Calculated properties

bixbyite Y2O3, Hf–Zr defect pair (HfY–ZrY), charge +1, spin 1/2, on the Y site with 6 O at a mean 2.28 Å and the Y site with 6 O at a mean 2.28 Å, about C1 symmetry, nucleus: Y with 6 O at 2.23 to 2.44 Å, 3.82 Å from the atom with the most spin / DFT-HSE06 (remark: hardly checked against measurements for such a metal; the isotropic part lacks core polarization) / yttrium-89 principal hyperfine coupling closest to zero -16.7 MHz / intermediate-magnitude principal value of the ⁸⁹Y hyperfine tensor -18.0 MHz / largest-magnitude principal component of A(⁸⁹Y) -25.2 MHz